Computed values

GGA-PBEsol run on cubic PdYSb (F-43m), in the YNiSb lattice finished: B0 = 163 GPa
WC run on hexagonal CrZrN2 (P-6m2) (remark: not the ground state) finished: D(E) averaged from about 0.2 eV below to about 0.2 eV above EF = 0.461 states/eV per atom, mean magnitude of the group velocity on the Fermi surface = 4.070 10⁵ m/s, spin polarisation of the electronic states near the Fermi level = 23.75 %, largest single-site spin moment (m_max) = 2.834 Bohr magnetons